{"formula": "La2Pd6Al", "sg": "P-3m1, trigonal", "case": "(10-10) face, 9.9 Å film", "xc": "HSE12s", "density of states within about 0.2 eV of the Fermi level [states/eV per atom]": 0.366}
{"formula": "Mg3Ir2PdIn3", "sg": "P-62m, hexagonal", "xc": "PBEsol", "density of states within about 0.2 eV of the Fermi level [states/eV per atom]": 0.376, "shear modulus (Hill average) [GPa]": 44.77, "Young's modulus (Hill average) [GPa]": 118.4, "elastic constant C11 [GPa]": 196.3, "elastic constant C12 [GPa]": 104.8, "elastic constant C13 [GPa]": 73.38}
{"formula": "Hf2IrPd", "case": "(001) surface slab, about 9 Å thick (on the ordered crystal's own axes), with Ni for the outermost Ir", "xc": "r2SCAN", "density of states within about 0.2 eV of the Fermi level [states/eV per atom]": 0.802}
{"formula": "Lu5Ir2", "sg": "C2/c, monoclinic", "case": "(001) face, 10.4 Å film", "xc": "vdW-DF2", "density of states within about 0.2 eV of the Fermi level [states/eV per atom]": 0.914}
{"formula": "LaMoO4", "sg": "C2/c, monoclinic", "case": "(010) face, 17.2 Å film", "xc": "PBEsol", "density of states within about 0.2 eV of the Fermi level [states/eV per atom]": 0.309, "spin polarisation near the Fermi level [%]": 81.68, "largest spin moment on one atom [μB]": 0.814}
{"formula": "Nb8Ru", "sg": "I4/mmm, tetragonal", "xc": "r2SCAN", "density of states within about 0.2 eV of the Fermi level [states/eV per atom]": 0.910}
{"formula": "Au2In3", "sg": "P6_3/mmc, hexagonal", "case": "(0001) face, 6.6 Å film", "xc": "PBEsol", "density of states within about 0.2 eV of the Fermi level [states/eV per atom]": 0.345}
{"formula": "YCuSi", "sg": "P6_3/mmc, hexagonal", "xc": "r2SCAN+D3(BJ)-ATM", "density of states within about 0.2 eV of the Fermi level [states/eV per atom]": 0.412}
{"formula": "Ti3NbRu4", "sg": "P4/mmm, tetragonal", "case": "(110) face, 8.7 Å film", "xc": "r2SCAN", "density of states within about 0.2 eV of the Fermi level [states/eV per atom]": 0.640}
{"formula": "HfTi2Si2", "sg": "P4/mbm, tetragonal", "case": "(100) face, 3.4 Å film", "xc": "r2SCAN", "density of states within about 0.2 eV of the Fermi level [states/eV per atom]": 1.352}
{"formula": "ZrAgAl", "sg": "P-62m, hexagonal", "xc": "r2SCAN", "density of states within about 0.2 eV of the Fermi level [states/eV per atom]": 0.360}
{"formula": "Sr4ZnIn3", "sg": "P4/mmm, tetragonal", "case": "(110) face, 8.3 Å film", "xc": "SOGGA", "remark": "doubtful", "density of states within about 0.2 eV of the Fermi level [states/eV per atom]": 0.863}